Computed values

| Formula | Space group | Functional | Result |
|---|---|---|---|
| Fe2Pd6CuAg | Cm | PBEsol | mean bond length at the Cu site for 12-fold coordination 2.682 Å; mean bond length at the Ag site for 12-fold coordination 2.746 Å |
| CuPt7Au | Imm2 | r2SCAN | mean bond length at the Cu site for 12-fold coordination 2.744 Å |